DFT results

- coincidence interface of Ir(111) with Ta-terminated WC-type TaN(0001), 16:13 surface unit cells, twist angle 13.9°, in-plane strain in TaN of 2.7% and 2.7%: DFT (r2SCAN) (remark: not checked against measurements; an idealized interface; its electronic or magnetic state is unsure) work of cleaving inside the Ir, leaving its interfacial layer attached 3.76 J m⁻²
- the coincidence interface of Ir(111) with two sheets of graphene, matched at 13:16 surface cells, rotated by 13.9°, graphene strained by -0.5% and -0.5%: rev-vdW-DF2 (remark: not checked against measurements; an idealized interface; its electronic or magnetic state is unsure) work of cleaving inside the Ir, leaving its interfacial layer attached 5.50 J m⁻²
- coincidence interface of Ir(111) with TiN(001), 16:11 surface unit cells, twist angle 4.3°, in-plane strain in TiN of 3.6% and 0.3%: r²SCAN+rVV10 (remark: not checked against measurements; an idealized interface; the partner is strained, as a thick film wouldn't be; a lower structure may exist) work of cleaving inside the Ir, leaving its interfacial layer attached 4.89 J m⁻²
- coincidence interface of Ir(111) with O-terminated α-quartz SiO2(0001), 13:4 surface unit cells, twist angle 13.9°, in-plane strain in SiO2 of -0.4% and -0.4%: DFT (r2SCAN) (remark: not checked against measurements; an idealized interface; the partner has distorted; the bare oxygen-rich face may have a lower form) work of cleaving inside the Ir, leaving its interfacial layer attached 5.17 J m⁻²